DFT results

[hybrid DFT (HSE06)] In₄Al₃PAs₆ (space group No. 160), Ti_In (site 1 of 4), 1 in 12: calculated gap between the highest occupied and lowest unoccupied levels = 1.280 eV, net spin magnetisation per cell = 1 Bohr magnetons, largest local spin magnetic moment μ_spin = 0.871 Bohr magnetons
[sX-LDA] MnPt₂Se₆, Se_Pt (q = 0) in a sheet, 27-atom cell (remark: doubtful): calculated gap between the highest occupied and lowest unoccupied levels = 0.290 eV
[DFT (LDA)] Ga₅Al₂As₆Sb (space group No. 160), Sn_Al (next to 4 As), 1 in 6: calculated gap between the highest occupied and lowest unoccupied levels = 0.000 eV
[HISS] Cs₂Pt₃S₄ (space group No. 69), Cl_S, 1 in 16: calculated gap between the highest occupied and lowest unoccupied levels = 1.139 eV, net spin magnetisation per cell = 1 Bohr magnetons, largest local spin magnetic moment μ_spin = 0.215 Bohr magnetons
[hybrid DFT (HSE06)] PbBi2SnO6 (space group R-3), neutral Sn-on-Bi antisite, 40-atom cell: calculated gap between the highest occupied and lowest unoccupied levels = 0.000 eV
[HISS] LaAsS (space group No. 62), Se_S, 1 in 8: calculated gap between the highest occupied and lowest unoccupied levels = 0.067 eV
[GAM] Cd3HgSe2Te2 (space group Amm2), In substituting for Cd (site 1 of 2), 16.7% In: calculated gap between the highest occupied and lowest unoccupied levels = 0.000 eV
[hybrid DFT (HSE06)] Ga₇P₂As₂Sb₃ (space group No. 8), Se_Sb (site 1 of 3), 1 in 9: calculated gap between the highest occupied and lowest unoccupied levels = 0.000 eV
[DFT (r2SCAN)] Cd2Hg2SeTe3 (space group P-4m2), Ag substituting for Hg, 1 in 8: calculated gap between the highest occupied and lowest unoccupied levels = 0.000 eV
[hybrid DFT (HSE06)] m-LaNbO₄, P_O (site 2 of 2), 1 in 16: calculated gap between the highest occupied and lowest unoccupied levels = 1.578 eV, net spin magnetisation per cell = 1 Bohr magnetons, largest local spin magnetic moment μ_spin = 0.411 Bohr magnetons
[hybrid DFT (HSE06)] MgZn₅O₆ (space group No. 6), Cu_Zn (site 3 of 5), 1 in 10: calculated gap between the highest occupied and lowest unoccupied levels = 2.485 eV, net spin magnetisation per cell = 1 Bohr magnetons, largest local spin magnetic moment μ_spin = 0.777 Bohr magnetons
[hybrid DFT (HSE06)] Ti4InN3 (space group P63/mmc), O substituting for N (site 1 of 2), 4.17% O: calculated gap between the highest occupied and lowest unoccupied levels = 0.000 eV
[RS-DDH] RaHfO₃ (space group No. 221), Oᵢ (q = 0), 35-atom cell: calculated gap between the highest occupied and lowest unoccupied levels = 3.407 eV, net spin magnetisation per cell = 2 Bohr magnetons, largest local spin magnetic moment μ_spin = 1.152 Bohr magnetons
[mBEEF] Na₂AuSn₃ (space group No. 194): calculated gap between the highest occupied and lowest unoccupied levels = 0.000 eV
[WC] Sb₂Se₃ (space group No. 11): calculated gap between the highest occupied and lowest unoccupied levels = 0.145 eV
[r2SCAN+D3(BJ)] KNbO₃ (space group No. 38), Cᵢ (q = 0), 30-atom cell: calculated gap between the highest occupied and lowest unoccupied levels = 0.723 eV
[OFR2] InGa₅AsSb₅ (space group No. 3): calculated gap between the highest occupied and lowest unoccupied levels = 0.000 eV
[HSE06+D3(BJ)] H₂VSeO₅ (space group No. 2): calculated gap between the highest occupied and lowest unoccupied levels = 3.304 eV, largest local spin magnetic moment μ_spin = 0.817 Bohr magnetons
[vdW-DF2] Sn₂Ge₂SSe₇ (space group No. 6), Al_Ge (next to 2 S and 4 Se), 1 in 4: calculated gap between the highest occupied and lowest unoccupied levels = 0.000 eV
[DSH] α′-Ga₂S₃ (space group No. 9), Rh_Ga (site 2 of 2), 1 in 12: calculated gap between the highest occupied and lowest unoccupied levels = 1.603 eV, net spin magnetisation per cell = 2 Bohr magnetons, largest local spin magnetic moment μ_spin = 1.305 Bohr magnetons
[GAM] delafossite LaCuO₂ (space group No. 166), Ge_Cu, 1 in 8: calculated gap between the highest occupied and lowest unoccupied levels = 0.312 eV
[DFT-PBEsol] Ba₅Pd₂Sn (space group No. 69), K_Ba (site 3 of 3), 1 in 20 (remark: doubtful: the moment doesn't fit the electron count, so bands are partly filled on this k-mesh): calculated gap between the highest occupied and lowest unoccupied levels = 0.000 eV
[rev-vdW-DF2] ordered Sn₀.₅Ge₀.₅O₂ (space group No. 47), Bi_Ge (site 1 of 2), 1 in 8: calculated gap between the highest occupied and lowest unoccupied levels = 0.000 eV
[PBEsol+U] alpha-AgGaO₂ (space group No. 166), Au_Ga, 1 in 7: calculated gap between the highest occupied and lowest unoccupied levels = 0.000 eV
[hybrid DFT (HSE06)] Ga₇P₂As₃Sb₂ (space group No. 1), V_Sb (q = 0) (site 1 of 2), 28-atom cell: calculated gap between the highest occupied and lowest unoccupied levels = 0.000 eV
[hybrid DFT (HSE06)] Pb₇S₅SeTe (space group No. 44), V_S (q = 0) (site 2 of 5), 28-atom cell: calculated gap between the highest occupied and lowest unoccupied levels = 0.150 eV
[DFT (r2SCAN)] Cd2Hg8S5Se5 (space group Cm), Cu substituting for Hg (site 8 of 8), 1 in 16: calculated gap between the highest occupied and lowest unoccupied levels = 0.000 eV
[DFT (r2SCAN)] β-FeSi₂, Br_Fe (site 1 of 2), 6.25% Br: calculated gap between the highest occupied and lowest unoccupied levels = 0.000 eV
[HISS] rhombohedral BaTiO3 (space group R3m), Co substituting for Ti, 1 in 9: calculated gap between the highest occupied and lowest unoccupied levels = 2.572 eV, net spin magnetisation per cell = 5 Bohr magnetons, largest local spin magnetic moment μ_spin = 3.308 Bohr magnetons
[r2SCAN+D3(BJ)-ATM] NaLuPd₆O₈ (space group No. 200): calculated gap between the highest occupied and lowest unoccupied levels = 0.000 eV
[hybrid DFT (HSE06)] Mo₂SSe₂Te (space group No. 31), V_Mo (q = 0) (next to 3 S and 3 Se), 24-atom cell: calculated gap between the highest occupied and lowest unoccupied levels = 0.153 eV
[HISS] MgVO3 (space group Cmcm), Nb substituting for V, 1 in 8: calculated gap between the highest occupied and lowest unoccupied levels = 2.663 eV, net spin magnetisation per cell = 8 Bohr magnetons, largest local spin magnetic moment μ_spin = 0.817 Bohr magnetons